vdW-DF-cx predicts that ScAl5N6(010) (#12) (8.8 Å film) (remark: doubtful: it includes the strain energy of another functional's geometry) has a surface energy of 3.78 J/m2.
MACE-MPA-0 (machine-learned potential) predicts that Mg3F2Br4(100) (#139) (7.8 Å film) has a surface energy of 0.02 J/m2.
MACE-MPA-0 (machine-learned potential) gives the (11-20) surface of NiCu2Al (R-3m) (7.8 Å film) a surface energy of 1.38 J/m2.
r²SCAN gives the (110) surface of L10 AuCu (P4/mmm) (10.3 Å film) (remark: doubtful: it includes the strain energy of another functional's geometry) a surface energy of 1.34 J/m2.
GGA-PBE predicts that CoNiSi4(11-20) (#166) (3.8 Å film) (remark: doubtful: it includes the strain energy of another functional's geometry) has a surface energy of 1.53 J/m2.
GGA-PBEsol gives the (010) facet of TiSiO4 (titanium orthosilicate) (#65) (9.5 Å film) a surface energy of 1.27 J/m2.
EAM (force field) gives Co2NiCu(100) (#139) (3.4 Å film) a surface energy of 1.92 J/m2.
non-SCC DFTB (tight binding) gives the (0001) surface of α-quartz SiO2 (P3221) (5.5 Å film) a surface energy of 1.60 J/m2. In the lab, SiO2 (quartz, P3121) shows a mean surface energy of 0.78 J/m² (powder).
MACE-MPA-0+D3(BJ) (machine-learned potential) predicts that La2YLuO6(11-20) (#156) (3.8 Å film) has a surface energy of 1.26 J/m2.
r2SCAN+rVV10 predicts that TaNbP2(010) (#8) (8.4 Å film) (remark: doubtful: it includes the strain energy of another functional's geometry) has a surface energy of 3.12 J/m2.
PET-OMat-S (machine-learned potential) gives the (100) facet of RhTe2 (rhodium ditelluride) (#58) (5.4 Å film) a surface energy of 0.84 J/m2.
r²SCAN predicts that Ni2AuIn2(11-20) (#156) (6.4 Å film) (remark: doubtful: it includes the strain energy of another functional's geometry) has a surface energy of 1.11 J/m2.
MACE-MPA-0 (machine-learned potential) predicts that orthorhombic lead difluoride(001) (3.8 Å film) has a surface energy of 0.20 J/m2.
GGA-PBE predicts that the (10-10) surface of Pd2Si (P-62m) (5.6 Å film) (remark: doubtful: it includes the strain energy of another functional's geometry) has a surface energy of 1.47 J/m2.
SevenNet-l3i5 (machine-learned potential) predicts that SnSi4C3Ge2(11-20) (#160) (5.3 Å film) has a surface energy of 0.74 J/m2.
GGA-PBE gives TaWSi4(100) (#12) (4.0 Å film) (remark: doubtful: it includes the strain energy of another functional's geometry) a surface energy of 2.20 J/m2.